First-principles data

Formula, Space group, Method, net magnetic moment μ [Bohr magnetons per atom]
TlPdF6, P-1, r²SCAN, 0.00